Calculated properties

Si0.5Ge0.5(100)-(2×1), with one H on each dimer atom, band of the antisymmetric C-H stretch of CH2 bonded to C and N (one mode per cell) at the reacting site after the step Si-H* + Hf(NEtMe)4 → Si-Hf(NEtMe)3* + HNEtMe, 1.2 nm² cell by DFT (PBEsol) (remark: not checked against measurements; one random arrangement of the alloy; the product may have lower forms; rough, from few k-points) → per-cell infrared absorption intensity summed over x and y in the surface plane 46 km/mol
β-Si3N4(0001) functionalized with NH2 at 6.0/nm² and NH at 6.0/nm², band of the free N-H stretch of hydrogen-bonded NH2 bonded to Si (one mode per cell) at the reacting site before the step N-HfCl(NH2)2* + NH3 → N-Hf(NH2)3* + HCl (earlier: HfCl4 binds at N-H and loses Cl as HCl, then NH3 replaces the grafted group's Cl with NH2, releasing HCl (twice)), cell covering 1.5 square nanometres by DFT (PBEsol) (remark: not checked against measurements) → integrated IR absorption intensity per cell, polarised along the surface normal 1.7 km/mol
bare Rh(111) surface, band of the rock of CH2 bonded to C and two Rh (one mode per cell) at the reacting site before the step Et* + H* → C2H6 (earlier: C2H6 dissociates at a bond to H), cell covering 1.0 square nanometres by r²SCAN+rVV10 (remark: not checked against measurements) → integrated IR absorption intensity per cell, polarised along the surface normal 0.1 km/mol
(101)-oriented alpha-cristobalite SiO2 with 4.9 Q3 Si-OH surface sites per nm², band of the bend of CH bonded to two C and Hf (the 7th highest in wavenumber of 7 such; 2 modes per cell) at the reacting site after the step O-H* + Hf(MeCp)2Me(OMe) → O-Hf(MeCp)Me(OMe)* + MeCpH, cell covering 1.6 square nanometres by DFT (PBEsol) (remark: not checked against measurements; the product may have lower forms) → integrated IR absorption intensity per cell, polarised along the surface normal 31 km/mol
hydroxylated monoclinic HfO2(-111), with 2.3 terminal OH and 2.3 bridging OH per nm², band of the bend of OH bonded to two Hf (the 4th highest in wavenumber of 4 such; one mode per cell) at the reacting site before the step O-H* + O-MoO2Cl* → (O)2MoO2* + HCl (earlier: MoO2Cl2 binds at O-H and loses Cl as HCl), 1.3 nm² cell by DFT (PBEsol) (remark: not checked against measurements; other bonds also changed, which the equation doesn't show; less sure, as it couples to atoms that were held) → integrated IR absorption intensity per cell, polarised along the surface normal 13 km/mol
bare Mo(110), band of the rock of CH3 bonded to O (2 modes per cell) at the reacting site before the step OMe* → H2C=O* + H* (earlier: OMe is adsorbed alone), 1.1 nm² cell by rev-vdW-DF2 (remark: not checked against measurements) → integrated IR absorption intensity per cell, polarised along the surface normal 0.1 km/mol
hydroxylated (0001) surface of α-Al2O3 at a bridging OH coverage of 15.3 nm⁻², band of the C-H stretch of CH2 bonded to two C (the lower in wavenumber of 2 such; one mode per cell) at the reacting site after the step Ru(chd)(CO)3 → Ru(chd)(CO)2* + CO (chd = 1,3-cyclohexadiene), cell covering 1.4 square nanometres by DFT (PBEsol) (remark: not checked against measurements; the product may have lower forms) → integrated IR absorption intensity per cell, polarised along the surface normal 2.3 km/mol
GaN(10-10) with 1 ML NH2 atop surface Ga and 1 ML H atop surface N (one per site), band of the antisymmetric N-H stretch of hydrogen-bonded NH2 bonded to Ga (one mode per cell) at the reacting site after the step N-H* + SiMe3(NMe2) → N-SiMe3* + HNMe2, cell covering 1.0 square nanometres by rev-vdW-DF2 (remark: not checked against measurements; the product may have lower forms) → integrated IR absorption intensity per cell, polarised along the surface normal 3.5 km/mol
amorphous InGaZnO4 with 6.9 OH per nm², band of the O-H stretch of hydrogen-bonded OH bonded to two Zn (one mode per cell) at the reacting site after the step O-H* + O-WF5* → (O)2WF4* + HF (earlier: WF6 binds at O-H and loses F as HF), 1.2 nm² cell by DFT (PBEsol) (remark: not checked against measurements; one small patch, and a learned potential made the glass; the product may have lower forms) → integrated IR absorption intensity per cell, polarised along the surface normal 83 km/mol
Si(110) slab with H atoms on the remaining surface sites, band of the symmetric Si-Cl stretch of Cl bonded to Si (mixed with the Si-Si stretch of Si bonded to three Cl and Si; the higher in wavenumber of 2 such; one mode per cell) at the reacting site after the step SiCl4(g) → SiCl3* + Cl* (at two bonded surface atoms (bare Si and bare Si)), cell covering 1.3 square nanometres by DFT (PBEsol) (remark: not checked against measurements; the product may have lower forms; rough, from few k-points) → per-cell infrared absorption intensity summed over x and y in the surface plane 4.0 km/mol
hydroxylated hexagonal La2O3(0001) with 10.0 × 10¹⁴ OH per cm², band of the bend of OH bonded to Hf and two La (the highest in wavenumber of 3 such; one mode per cell) at the reacting site after the step O-H* + HfCl4 → O-HfCl3* + HCl, cell covering 1.2 square nanometres by r²SCAN+rVV10 (remark: not checked against measurements; one of several forms of this termination; the product may have lower forms) → integrated IR absorption intensity per cell, polarised along the surface normal 68 km/mol
bare Ru(0001) surface, band of the skeletal bend at Ti bonded to three N and three Ru (one mode per cell) at the reacting site after the step Ti(NMe2)4 → Ti(NMe2)3* + NMe2*, cell covering 1.0 square nanometres by r²SCAN+rVV10 (remark: not checked against measurements; the product may have lower forms) → integrated IR absorption intensity per cell, polarised along the surface normal 0.7 km/mol